the reaction Ir(hfac)(CO)2* → Ir(CO)2* + hfac* on Ir(211) precovered with 2.2 Si per nm² (1.82 nm² cell, hfac: hexafluoroacetylacetonate) was studied in rev-vdW-DF2 (remark: this method missed its lab check on clean surfaces' barriers; the barrier may be too high, as the path starts above the reactants' lowest state; the saddle has no imaginary mode on a rigid slab; it binds differently on the clean surface), where its transition-state energy relative to that on the clean surface, both referenced to the gas phase equals 1.19 eV. A surface Ga atom (bonded to 3 O, and to O of the adsorbate; level with the adsorbate-free surface's top heavy atom; one of 2 alike) beside reacted H2O2 (split into O2 (on Ga) and 2 × H (on O)) on pristine β-Ga2O3(010) (adsorbed at a surface density of 0.73 × 10¹⁴ per cm²) was studied in HSE06 ΔSCF on r²SCAN+rVV10 geometries (remark: its lab check passed, but had no case like this; the surface is metastable, as it has a lower form; other products may be lower), where its Ga 2p3/2 core-level shift with respect to the substrate line equals 0.31 eV. The band of the skeletal bend at N bonded to two C and Si (mixed with the torsion of CH3 bonded to C; skeletal bend at CH2 bonded to C and N; the 3rd highest in wavenumber of 3 such; one mode per cell) at the reacting site before the step O-SiH2(NEt2)* + H2O → O-SiH2(OH)* + HNEt2 (earlier: SiH2(NEt2)2 binds at O-H and loses NEt2 as HNEt2) on InGaZnO4 (amorphous, surface OH: 6.9 nm⁻²) (1.2 nm² supercell) was studied in rev-vdW-DF2 (remark: such values missed their lab check in r2SCAN+rVV10; one small patch, and a learned potential made the glass), where its harmonic frequency equals 301 cm-1. Within rev-vdW-DF2, the reaction AlH3(N(CH3)3)* → AlH3* + N(CH3)3* on Al-terminated RuAl(100) precovered with 2.5 acac per nm² (1.61 nm² cell, acac: acetylacetonate) (remark: this method missed its lab check on clean surfaces' barriers; the barrier may be too high, as the path starts above the reactants' lowest state; the clean surface's cell may differ in width) is found to have a transition-state energy relative to that on the clean surface, both referenced to the gas phase of 0.60 eV.